{"compound": "CoRuSi", "space_group": "P4/nmm", "system": "under biaxial strain of +3% in the (001) plane, other dimensions fixed", "method": "PBEsol+DMFT", "max. long-lived d moment (PM state) [Bohr magnetons]": 0.332, "max. d-shell μ_inst [Bohr magnetons]": 1.523, "mass enhancement m*/m": 1.501}
{"compound": "Ru8Mn4SbAs3", "space_group": "Pm-3m", "method": "PBEsol+DMFT", "max. long-lived d moment (PM state) [Bohr magnetons]": 3.577, "max. d-shell μ_inst [Bohr magnetons]": 3.728}
{"compound": "IrFe6Hf", "space_group": "P4/mmm", "method": "PBEsol+DMFT", "max. long-lived d moment (PM state) [Bohr magnetons]": 2.119, "max. d-shell μ_inst [Bohr magnetons]": 2.534}
{"compound": "Al3MnY3Si2", "space_group": "P-62m", "method": "PBEsol+DMFT", "max. long-lived d moment (PM state) [Bohr magnetons]": 2.510, "max. d-shell μ_inst [Bohr magnetons]": 2.920}
{"compound": "Al3Co5", "space_group": "Cmmm", "method": "PBEsol+DMFT", "max. long-lived d moment (PM state) [Bohr magnetons]": 1.538, "max. d-shell μ_inst [Bohr magnetons]": 1.834, "mass enhancement m*/m": 4.287}
{"compound": "MnCdZn2", "space_group": "I4/mmm", "method": "PBEsol+DMFT", "max. long-lived d moment (PM state) [Bohr magnetons]": 3.078, "max. d-shell μ_inst [Bohr magnetons]": 3.257}
{"compound": "PtFeF6", "space_group": "R-3", "method": "PBEsol+DMFT", "max. long-lived d moment (PM state) [Bohr magnetons]": 3.832, "max. d-shell μ_inst [Bohr magnetons]": 3.859}
{"compound": "PdGeF6", "space_group": "R-3m", "method": "PBEsol+DMFT", "max. long-lived d moment (PM state) [Bohr magnetons]": 0.049, "max. d-shell μ_inst [Bohr magnetons]": 1.026}
{"compound": "TiHfGe", "space_group": "P4/nmm", "system": "biaxial ε_∥ = +1%, (110) plane", "method": "PBEsol+DMFT", "max. long-lived d moment (PM state) [Bohr magnetons]": 0.291, "max. d-shell μ_inst [Bohr magnetons]": 1.657, "mass enhancement m*/m": 1.236}
{"compound": "RhTa3", "space_group": "Cmcm", "method": "PBEsol+DMFT", "max. long-lived d moment (PM state) [Bohr magnetons]": 0.078, "max. d-shell μ_inst [Bohr magnetons]": 1.278, "mass enhancement m*/m": 1.034}
{"compound": "Ag2NiCo", "space_group": "P-6m2", "method": "PBEsol+DMFT", "max. long-lived d moment (PM state) [Bohr magnetons]": 1.689, "max. d-shell μ_inst [Bohr magnetons]": 1.890}
{"compound": "Ni2AuCuCo", "space_group": "P4mm", "system": "biaxial ε_∥ = -1.6%, (001) plane", "method": "PBEsol+DMFT", "max. long-lived d moment (PM state) [Bohr magnetons]": 1.345, "max. d-shell μ_inst [Bohr magnetons]": 1.746, "mass enhancement m*/m": 3.602}
{"compound": "MgCoCu2B", "space_group": "P4/mmm", "method": "PBEsol+DMFT", "max. long-lived d moment (PM state) [Bohr magnetons]": 0.515, "max. d-shell μ_inst [Bohr magnetons]": 1.407, "mass enhancement m*/m": 1.738}
{"compound": "HfFeF6", "space_group": "R-3", "method": "PBEsol+DMFT", "max. long-lived d moment (PM state) [Bohr magnetons]": 3.915, "max. d-shell μ_inst [Bohr magnetons]": 3.926}
{"compound": "Ni6Co2FeMn3", "space_group": "Pmm2", "method": "PBEsol+DMFT", "max. long-lived d moment (PM state) [Bohr magnetons]": 3.132, "max. d-shell μ_inst [Bohr magnetons]": 3.396}
{"compound": "Mn3MoSe4", "space_group": "P-43m", "method": "PBEsol+DMFT", "max. long-lived d moment (PM state) [Bohr magnetons]": 3.824, "max. d-shell μ_inst [Bohr magnetons]": 3.936}
{"compound": "Heusler GaNi2Ti", "space_group": "Fm-3m", "method": "PBEsol+DMFT", "max. long-lived d moment (PM state) [Bohr magnetons]": 0.103, "max. d-shell μ_inst [Bohr magnetons]": 1.600, "mass enhancement m*/m": 1.302}
{"compound": "CoFe3", "space_group": "Immm", "system": "biaxial ε_∥ = +4.5%, (010) plane", "method": "PBEsol+DMFT", "max. long-lived d moment (PM state) [Bohr magnetons]": 2.325, "max. d-shell μ_inst [Bohr magnetons]": 2.642}
{"compound": "MnTe2", "space_group": "R-3m", "system": "-2.4% biaxial strain in the (0001) plane, other dimensions held", "method": "PBEsol+DMFT", "max. long-lived d moment (PM state) [Bohr magnetons]": 2.927, "max. d-shell μ_inst [Bohr magnetons]": 3.197}
{"compound": "NbTaSc", "space_group": "P3m1", "method": "PBEsol+DMFT", "max. long-lived d moment (PM state) [Bohr magnetons]": 0.143, "max. d-shell μ_inst [Bohr magnetons]": 1.759, "mass enhancement m*/m": 1.047}
{"compound": "La2FeO4", "space_group": "I4/mmm", "method": "PBEsol+DMFT", "max. long-lived d moment (PM state) [Bohr magnetons]": 3.589, "max. d-shell μ_inst [Bohr magnetons]": 3.658}
{"compound": "Fe2WCSn", "space_group": "P4/mmm", "system": "biaxial ε_∥ = -1%, (001) plane", "method": "PBEsol+DMFT", "max. long-lived d moment (PM state) [Bohr magnetons]": 1.305, "max. d-shell μ_inst [Bohr magnetons]": 2.038, "mass enhancement m*/m": 3.518}
{"compound": "Pb4Ni3", "space_group": "C2/m", "method": "PBEsol+DMFT", "max. long-lived d moment (PM state) [Bohr magnetons]": 0.074, "max. d-shell μ_inst [Bohr magnetons]": 0.969, "mass enhancement m*/m": 1.284}
{"compound": "Ni4PtHf", "space_group": "F-43m", "method": "PBEsol+DMFT", "max. long-lived d moment (PM state) [Bohr magnetons]": 0.142, "max. d-shell μ_inst [Bohr magnetons]": 1.024, "mass enhancement m*/m": 1.531}